At the r2SCAN+rVV10 level, a two-dimensional (2D) nanosheet of TaS₂ (bilayer, 0° twist, S atop S) shows an average DOS within approximately ±0.2 eV of the Fermi level of 0.505 states/eV per atom.
At the PBE+D3(BJ) level, a two-dimensional (2D) nanosheet of NbS₂ (parallel-stacked bilayer with S in the hollow position) shows an average DOS within approximately ±0.2 eV of the Fermi level of 0.848 states/eV per atom and a binding energy per unit area between the two layers of 0.524 J/m².
At the PBE+D3(BJ) level, a two-dimensional (2D) nanosheet of CoO₂ (bilayer, one layer rotated by 180°, O directly above Co) shows an average DOS within approximately ±0.2 eV of the Fermi level of 0.753 states/eV per atom, a spin polarization near EF of -76.63 %, a max. atomic spin moment ms of 0.744 Bohr magnetons and a binding energy per unit area between the two layers of 0.291 J/m².
According to LDA, a two-dimensional (2D) nanosheet of B₂CTe (bilayer, one layer rotated by 180°, B directly above B) has an average DOS within approximately ±0.2 eV of the Fermi level of 0.218 states/eV per atom.
At the LDA level, a two-dimensional (2D) nanosheet of HfSTe (bilayer, one layer rotated by 180°, S directly above S) shows an average DOS within approximately ±0.2 eV of the Fermi level of 0.240 states/eV per atom.
According to optB88-vdW, a sheet of TiSe2 (two layers, turned 180°, Se over Ti) has an average DOS within approximately ±0.2 eV of the Fermi level of 0.219 states/eV per atom and a binding energy per unit area between the two layers of 0.346 J/m².
According to PBEsol, a two-dimensional (2D) nanosheet of VS₂ (parallel bilayer, S-on-V stacking) has an average DOS within approximately ±0.2 eV of the Fermi level of 0.720 states/eV per atom.